gallium on the arsenic site near the Al2O3/In0.5Ga0.5As(110) interface, 0.7 Å into the In0.5Ga0.5As from interface 1, the upper (110) face of In0.5Ga0.5As against Al2O3, at a site bonded to 1 Al + 2 Ga + 1 In | DFT-r2SCAN (remark: one site in one model; shallow levels aren't counted) | stable charge across the gap of In0.5Ga0.5As 0.00 e